Simulation summary

r2SCAN+rVV10 predicts that orthorhombic TaIBr3 in Immm has an E(VB) − E(VB−1) of 0.20 eV.
r2SCAN+rVV10 predicts that C8H17N3O4 in P21 has an E(VB) − E(VB−1) of 0.13 eV.
r2SCAN predicts that trigonal Li2BaCaP2 in P-3m1 has an E(VB) − E(VB−1) of 0.18 eV.
r2SCAN+rVV10 predicts that orthorhombic magnesium chloride diammoniate in Imma has an E(VB) − E(VB−1) of 0.35 eV.
r2SCAN gives triclinic K2Mg(H2P2O7)2·2H2O in P-1 an E(VB) − E(VB−1) of 0.00 eV.
r2SCAN+rVV10 predicts that triclinic C16H24N6O10 in P-1 has an E(VB) − E(VB−1) of 0.45 eV.
r2SCAN predicts that PtS2 in Pnma has an E(VB) − E(VB−1) of 0.02 eV.
r2SCAN gives rhombohedral K2Zr(IO3)6 in R-3 an E(VB) − E(VB−1) of 0.14 eV.
r2SCAN+rVV10 gives tetragonal Rb2SnBr5Cl in I4mm an E(VB) − E(VB−1) of 0.02 eV.
r2SCAN gives monoclinic TmP5O14 in C2/c an E(VB) − E(VB−1) of 0.00 eV.
r2SCAN+rVV10 gives rhombohedral CdZnAsI in R3m an E(VB) − E(VB−1) of 0.00 eV.
r2SCAN+rVV10 predicts that cubic Cs2HgSnCl6 in Fm-3m has an E(VB) − E(VB−1) of 2.04 eV.
r2SCAN gives trigonal TlTa3O6(SeO3)2 in P-3m1 an E(VB) − E(VB−1) of 0.04 eV.
r2SCAN predicts that tetragonal Cu2MgSiSe4 in I-42m has an E(VB) − E(VB−1) of 0.00 eV.
r2SCAN+rVV10 predicts that trigonal KSmMgCl6 in P-31c has an E(VB) − E(VB−1) of 0.00 eV.
r2SCAN predicts that triclinic TlAsClF3 in P-1 has an E(VB) − E(VB−1) of 0.05 eV.
r2SCAN predicts that rhombohedral Ba2SrU3N8 in R3m has an E(VB) − E(VB−1) of 0.31 eV.
r2SCAN+rVV10 gives rhombohedral BaGa2Br6 in R3 an E(VB) − E(VB−1) of 0.95 eV.
r2SCAN gives monoclinic bismuth niobate in C2/c an E(VB) − E(VB−1) of 0.46 eV.
r2SCAN predicts that monoclinic SrLaTcN4 in P21/m has an E(VB) − E(VB−1) of 0.00 eV.
r2SCAN gives monoclinic Pa2S5 in C2/c an E(VB) − E(VB−1) of 0.69 eV.
r2SCAN+rVV10 gives orthorhombic Rb2LiGeBr5 in Cmc21 an E(VB) − E(VB−1) of 0.05 eV.
r2SCAN gives monoclinic CaY4S7 in Cm an E(VB) − E(VB−1) of 0.28 eV.
r2SCAN+rVV10 predicts that rhombohedral lanthanum sesquisulfide in R-3c has an E(VB) − E(VB−1) of 0.00 eV.